Computed values

With LC-ωPBE-D3(BJ)/SMD//B3LYP-D4, we obtain for the aqueous cleavage of the Si-N bond of SiF3-N(SiH3)2 (a cluster model of silicon nitride) by water (helped by H2PO4⁻) (3 further explicit waters, etchant at 1 mol/L, associative path) (remark: this method missed its lab check; the change with temperature is unreliable; another of the molecules may react from a side branch more easily; another path, with a much lower barrier, may be taken instead; ωB97M-V's Si-N barriers are far below those from measured etch rates) a log10 of the pseudo-first-order Eyring rate constant per bond in s⁻¹ at 80 °C and 1 mol/L etchant of 6.0.
Calculations on the second transition state for cleavage of the Hf–O bond in the HfO2 cluster model Hf(OH)F2-OHf(OH)3 by HF2⁻ in water (3 further explicit waters, etchant at 1 mol/L, a path on which the metal first binds the new group; at this point: Hf-F forms and H transfer) with B3LYP-D4/C-PCM yield a Hf-O bond distance (bond to the leaving group) of 2.145 Å, a magnitude of the imaginary frequency ν‡ of 135 1/cm, a r(Hf–F, forming) of 2.911 Å and an attack angle relative to the bond to the leaving group of 65 °.
With transition-state theory on ωB97M(2)//PBE0-D3(BJ), we obtain for the gas-phase reaction Zr(NiPr2)(OMe)3 → ZrH(OMe)3 + iPrN=CMe2 (remark: not checked against measurements; the saddle lies below the separated products) a log10 k∞ (s⁻¹) at 300 °C of -1.9 and a log10 k∞ (s⁻¹) at 400 °C of 0.3.
With HSE06 on r2SCAN geometries, we obtain for an O atom (bonded to 1 In and 3 Zn; 2.95 Å from the defect) at an O vacancy holding one H (charge +1; as H on metal; the missing O was bonded to 4 In; nearest metals In at 2.1 Å, In at 2.2 Å, In at 2.4 Å, In at 2.7 Å and Zn at 3.0 Å) in amorphous phase of In-Ga-Zn-O with 2:1:3 cation stoichiometry (remark: such values missed their lab check; a learned potential made the glass) an electric quadrupole coupling constant C_Q of the O-17 nucleus of 2.04 MHz.